Compound & Case & Method & Remark & Adsorption energy before reaction (negative if bound) [eV] & E_rxn (product vs. separated reactants) [eV] \\
\hline
biaxially strained (−1.5%) clean Si(001)-(2×1) & reaction GeH4(g) → GeH3* + H* (dissociative adsorption) at the two atoms of one dimer (bare Si and bare Si), lateral cell area of 2.29 nm² & RPBE//r²SCAN+rVV10 & not checked against measurements & -0.03 & -1.76 \\